Simulation summary

Calculations on Ba₂La₂S₅ (#46) with GGA-PBEsol yield a volume of 31.9 Å³ per atom.